Computed values

Within revTPSS, orthorhombic Hf2Ti2VN5 in Imm2, #44 (remark: doubtful: it includes the strain energy of another functional's geometry) is found to have a formation enthalpy of -1.6 eV/atom.

CoNiPAs in Pmm2 was studied in WC (remark: doubtful: it includes the strain energy of another functional's geometry), where its formation enthalpy equals -0.4 eV/atom.